Computed values

According to B2GP-PLYP-D3(BJ)//ωB97X-D3(BJ), the gas-phase dissociative ionization e⁻ + GeCl2(PMe3) → GeCl2⁺ + PMe3 + 2 e⁻ (remark: not checked against measurements) has a thermochemical threshold E_th(0 K) of 11.30 eV. At the scalar-relativistic LDA level, an isolated pair of neutral Ne and Cr atoms (lowest electronic state found, head-on collision, by centre-of-mass energy) (remark: not checked against measurements) shows a distance of closest approach at 1 eV of 1.865 Å, a distance of closest approach at 3 eV of 1.596 Å, a distance of closest approach at 10 eV of 1.320 Å, a distance of closest approach at 30 eV of 1.090 Å, a distance of closest approach at 100 eV of 0.807 Å and a distance of closest approach at 300 eV of 0.584 Å. At the r2SCAN-D4//ωB97X-D3(BJ) level, the gas-phase dissociative electron attachment e⁻ + BCl(OH)2 → BCl(OH) + OH⁻ (remark: not checked against measurements) shows a thermochemical threshold E_th(0 K) of 4.42 eV. According to DFT (r2SCAN), an In atom (with a share of the trapped electrons; neighbours O at 2.11, 2.14 and 2.20 Å; nearest metal Ga at 2.69 Å; 3.51 Å from the defect) at interstitial H (charge -1; as a hydroxyl; nearest metals Ga at 2.5 Å, In at 2.6 Å, Ga at 2.6 Å, In at 2.8 Å and Ga at 2.9 Å) in indium gallium oxide (amorphous, 1 In per 2 Ga) (remark: such values missed their lab check, which had only other elements; a learned potential made the glass; metals trap two of the electrons, and in HSE06 such forms are almost never as stable as charge +1; includes a lasting rearrangement of the glass) has a QCC C_Q for In-115 of -332 MHz and a η_Q of 0.41. At the PBEsol ΔSCF on r2SCAN+rVV10 geometries level, a surface Si atom (bonded to Cl and 3 Si; 1.9 Å below the adsorbate-free surface's top heavy atom; one of 2 alike) beside reacted GaEt3 (split into C4H10ClGa (with Cl from the slab, with no bond to the surface) and C2H5 (on Si)) on Cl-terminated Si(100)-(2×1) (one Cl per dimer atom) (coverage 0.85 per nm²) (remark: its lab check passed, but had no case like this; other products may be lower) shows a Si 2p3/2 core-level binding energy (CLBE, from the surface's pre-adsorption vacuum level, aligned to one measured peak) of 105.79 eV and a Si 2p3/2 core-level shift with respect to the substrate line of 0.78 eV. According to r2SCAN+rVV10//rev-vdW-DF2, the reaction Ir(MeCp)(cod)* + O* → Ir(cyclo[CCH2CH2CHCHCH2CH2CH])(MeCp)* + OH* on Ir(111) (cod: 1,5-cyclooctadiene) (remark: the same calculation in rev-vdW-DF2 missed its lab check; a lower path, on which other bonds change too, may exist) has a transition-state energy relative to the separately adsorbed reactants of 1.12 eV. At the PW6B95-D3(BJ)//ωB97X-D3(BJ) level, the gas-phase abstraction Co(tmeda)Cl2 + CH3 → Co(CH3N(CH3)CH2CHN(CH3)CH3)Cl2 + CH4 (tmeda: tetramethylethylenediamine) (remark: the same calculation in ωB97M-V missed its lab check on activation energies; spin-contaminated) shows an activation enthalpy at 298 K relative to the separated reactants on the triplet surface of 29.6 kJ/mol. According to r2SCAN-D4//ωB97X-D3(BJ), the gas-phase dissociative ionization e⁻ + GeMe3(NHMe) → GeMe2(NHMe)⁺ + CH3 + 2 e⁻ (remark: not checked against measurements) has a thermochemical threshold E_th(0 K) of 8.86 eV. At the r2SCAN+rVV10 level, pseudomorphic Fe on graphene (1 monolayer) shows a work function of 5.00 eV, a d_min between first-ML atoms and substrate C of 3.47 Å, a q_Bader per atom (first layer) of 0.01 e, a magnitude of the topmost atomic layer's Hirshfeld magnetic moment per atom (spin only) of 2.94 μB and a surface-layer d-band centre with respect to the Fermi level of -1.08 eV. According to scalar-relativistic r2SCAN, a pair of neutral O and Ir atoms in vacuum (lowest electronic state found) has a splitting between the two lowest-energy electron configurations found (R = 0.3 Å) of 0.83 eV, a splitting between the two lowest-energy electron configurations found (R = 0.35 Å) of 0.54 eV, a splitting between the two lowest-energy electron configurations found (R = 0.4 Å) of 0.92 eV, a splitting between the two lowest-energy electron configurations found (R = 0.6 Å) of 0.21 eV, a splitting between the two lowest-energy electron configurations found (R = 0.7 Å) of 0.95 eV and a splitting between the two lowest-energy electron configurations found (R = 1.4 Å) of 0.73 eV. According to ωB97M-V//r2SCAN+rVV10, the reaction H* + H* → H2(g) (recombinative desorption) at the two atoms of one dimer (Si-H and Si-H) on H-terminated Si₀.₅Ge₀.₅(001)-(2×1), pseudomorphically strained to Si (−2.0%) (2.36 nm² cell) (remark: not checked against measurements; one random arrangement of the alloy) has a ΔE to the non-interacting products (reaction energy) of 2.33 eV, an energy change of reaction up to the adsorbed products of 2.25 eV and a product desorption energy of 0.09 eV. According to r2SCAN+rVV10, the reaction Hf* + 4 F* + 3 Ga(NMe2)3(g) → Hf vacancy + HfF(NMe2)3(g) + 3 GaF(NMe2)2(g) at a top Hf atom (originally bonded to 6 F) on HfF4(100) (1.52 nm² cell) (remark: this method missed its lab check on which materials etch) has an energy of the overall reaction per atom removed of 4.89 eV. According to HSE06 (partly with r2SCAN force constants) + T-matrix and Boltzmann transport, Ge replacing Al (Ge_Al) in α-aluminum(III) oxide (R3̄c, no. 167) (charge -3, Ge relaxed off the site, no free-carrier scattering, averaged over directions) (remark: the same calculation in r2SCAN missed its lab check on dopants that give free carriers; the defect's scattering is probably a little low; may not be converged in the phonon mesh) has a lattice thermal conductivity (LTC) with 1 × 10^17 defects/cm^3 at T = 300 K of 37.3 W m-1 K-1, a 300 K lattice thermal conductivity at a defect density of 1E18 cm-3 of 36.8 W m-1 K-1, a κ_lat(300 K) at a defect concentration of 1×10¹⁹ cm⁻³ of 33.6 W m-1 K-1, a κ_latt(300 K) at a defect concentration of 1×10²⁰ cm⁻³ of 21.7 W m-1 K-1 and a κ_ph (T = 300 K, n_def = 1 × 10²¹ cm⁻³) of 8.89 W m-1 K-1. At the scalar-relativistic PBE0 level, a pair of neutral Ag and Sb atoms in vacuum (lowest electronic state found, relative to the separate atoms) (remark: not checked against measurements) shows a V(r = 2.4 Å) of -1.398 eV. According to hybrid DFT (HSE06), O replacing C (O_C) in 4H-carborundum (P6₃mc, no. 186) (4H polytype, hexagonal (h) C site, charge +2) has an on-site force constant of O along the softest direction of 8.7 eV/Å², an intermediate principal on-site spring constant k_mid of oxygen of 9.0 eV/Å² and an on-site IFC of O (stiffest axis) of 9.0 eV/Å². According to ωB97M-V//ωB97X-D3(BJ), the gas-phase dissociative electron attachment e⁻ + CuH(hfac) → CuH⁻ + hfac (hfac: hexafluoroacetylacetonato) (remark: not checked against measurements) has a thermochemical threshold E_th(0 K) of 2.40 eV.